C14H14Cl2N4Zn (P21, no. 4) | r2SCAN+rVV10 | elastic modulus c46 5.4 GPa